Crystal, System, Functional, Remark, Result
amorphous SiO2 with 4.1 OH per nm², "band of the Si-O stretch of OH bonded to Si (mixed with the bend of OH bonded to Si; motion of the slab's own bonds; the higher in wavenumber of 2 such; one mode per cell) at the reacting site before the step O-H* + SiMe3(NMe2) → O-SiMe2(NMe2)* + CH4, 1.5 nm² cell", r2SCAN+rVV10, "one small patch, and a learned potential made the glass", mean length of the bonds involved in the stretch 1.596 Å; longitudinal interatomic force constant (Cartesian IFC) of the bond 32.1 eV/Å²; proportion of the band due to the named motion 46 %
hydroxylated (0001) surface of α-Al₂O₃ at a bridging OH coverage of 15.3 nm⁻², "band of the O-H stretch of weakly hydrogen-bonded OH bonded to two Al (the higher in wavenumber of 2 such; one mode per cell) at the reacting site before the step O-H* + O-SiMe2(NMe2)* → (O)2SiMe2* + HNMe2 (earlier: SiMe2(NMe2)2 binds at O-H and loses NMe2 as HNMe2), cell covering 1.4 square nanometres", rev-vdW-DF2, -, mean length of the bonds involved in the stretch 0.966 Å
OH-terminated amorphous InGaZnO₄ (6.9 OH nm⁻²), "band of the Si-N stretch of NH bonded to C and Si (mixed with the rock of SiH2 bonded to N and O; one mode per cell) at the reacting site before the step O-H* + O-SiH2(NHtBu)* → (O)2SiH2* + tBuNH2 (earlier: SiH2(NHtBu)2 binds at O-H and loses NHtBu as tBuNH2), cell covering 1.2 square nanometres", PBEsol, "one small patch, and a learned potential made the glass", mean length of the bonds involved in the stretch 1.761 Å
"a-Si₃N₄ surface model with NH₂ and NH terminations (areal densities of 4.3 and 4.3 nm⁻², respectively)", "band of the antisymmetric N-H stretch of weakly hydrogen-bonded NH2 bonded to Si (mixed with the symmetric N-H stretch of hydrogen-bonded NH2 bonded to Si; one mode per cell) at the reacting site before the step N-H* + SiMe3(NMe2) → N-SiMe3* + HNMe2, cell covering 1.2 square nanometres", PBEsol, "one small patch, and a learned potential made the glass", mean length of the bonds involved in the stretch 1.029 Å
pristine Ru(0001) slab, "band of the symmetric Si-Cl stretch of Cl bonded to Ru and Si (mixed with the Ru-Si stretch of Si bonded to three Cl and Ru; one mode per cell) at the reacting site after the step SiCl4 → SiCl3* + Cl*, cell covering 1.0 square nanometres", rev-vdW-DF2, the product may have lower forms, mean length of the bonds involved in the stretch 2.200 Å
H-terminated Si(100)-(2×1) (one H per dimer atom), "band of the Si-H stretch of SiH bonded to three Si (4 modes per cell) at the reacting site after the step Si-H* + Ru(EtCp)(dmpd) → Si-Ru(EtCp)* + Hdmpd (dmpd = 2,4-dimethylpentadienyl), cell covering 1.2 square nanometres", rev-vdW-DF2, the product may have lower forms, mean length of the bonds involved in the stretch 1.509 Å
"OH-covered monoclinic HfO₂(-111) (2.3 terminal OH nm⁻², 2.3 bridging OH nm⁻²)", "band of the O-H stretch of hydrogen-bonded OH bonded to two Hf (the highest in wavenumber of 3 such; one mode per cell) at the reacting site after the step O-H* + TiCl4 → O-TiCl3* + HCl, cell covering 1.3 square nanometres", rev-vdW-DF2, the product may have lower forms, mean length of the bonds involved in the stretch 0.986 Å
pristine Mo(110) slab, "band of the C-H stretch of CH3 bonded to three Mo (the 3rd highest in wavenumber of 3 such; one mode per cell) at the reacting site after the step InMe3 → InMe2* + Me*, cell covering 1.1 square nanometres", r2SCAN+rVV10, the product may have lower forms, mean length of the bonds involved in the stretch 1.128 Å; longitudinal interatomic force constant (Cartesian IFC) of the bond 21.3 eV/Å²